low-density amorphous InGaZnO4 (5.53 g/cm³), O atom (neighbours Zn at 1.98 Å (which has 4 O), In at 2.06 Å (5 O), In at 2.07 Å (5 O), In at 2.48 Å (6 O); 2.63 Å from the defect) at an O vacancy holding one H (charge +1; as H on metal; the missing O was bonded to 3 In and 1 Ga; nearest metals Ga at 1.9 Å, In at 2.2 Å, In at 2.4 Å, In at 2.6 Å and Zn at 3.3 Å) by HSE06 on r²SCAN geometries (remark: such values missed their lab check; a learned potential made the glass; includes a lasting rearrangement of the glass) -> nuclear quadrupole coupling constant C_Q of ¹⁷O 3.62 MHz, electric field gradient asymmetry parameter 0.29